## HfZrTi2Ge4Si4 [C222]
r2SCAN results
mean bond length at the Hf site for 10-fold coordination: 2.797 angstrom

## orthorhombic HfVSi₂Ge₂ [#22]
PBEsol results
mean bond length at the Hf site for 10-fold coordination: 2.737 angstrom